{"compound": "ScIrSn2 intermetallic", "space_group": "Cmcm", "method": "r²SCAN", "electric field gradient V_zz at Ir [×10²¹ V/m²]": 12.6, "η of the EFG at Ir": 0.35}
{"compound": "TbPt2Si2 (terbium platinum silicide)", "space_group": "I4/mmm", "method": "r²SCAN", "electric field gradient V_zz at Pt [×10²¹ V/m²]": -3.78, "η of the EFG at Pt": 0.00, "electric field gradient V_zz at Si [×10²¹ V/m²]": 0.29}
{"compound": "CaAu2SiTe4", "space_group": "I222", "method": "r2SCAN+rVV10", "electric field gradient V_zz at Au [×10²¹ V/m²]": -39.0, "η of the EFG at Au": 0.06}
{"compound": "ScNi2Pt intermetallic", "space_group": "P4/mmm", "method": "r²SCAN", "electric field gradient V_zz at Pt [×10²¹ V/m²]": -14.8, "η of the EFG at Pt": 0.00}
{"compound": "Y3MgRhIr2Zn2", "space_group": "Amm2", "method": "r²SCAN", "electric field gradient V_zz at Ir [×10²¹ V/m²]": 17.8, "η of the EFG at Ir": 0.37, "magnitude of the Ir quadrupole coupling constant [MHz]": 351, "highest-frequency Ir NQR line [MHz]": 179}
{"compound": "Ni4IrGa5", "space_group": "P4/mmm", "method": "r²SCAN", "electric field gradient V_zz at Ir [×10²¹ V/m²]": 8.55, "η of the EFG at Ir": 0.00, "magnitude of the Ir quadrupole coupling constant [MHz]": 169, "highest-frequency Ir NQR line [MHz]": 84.3}
{"compound": "La2IrSn2 intermetallic", "space_group": "C2/m", "method": "r²SCAN", "electric field gradient V_zz at Ir [×10²¹ V/m²]": 31.8, "η of the EFG at Ir": 0.41, "magnitude of the Ir quadrupole coupling constant [MHz]": 628, "highest-frequency Ir NQR line [MHz]": 323}
{"compound": "V3NiIr2 intermetallic", "space_group": "Cmmm", "method": "r²SCAN", "electric field gradient V_zz at Ir [×10²¹ V/m²]": 5.09, "η of the EFG at Ir": 0.28}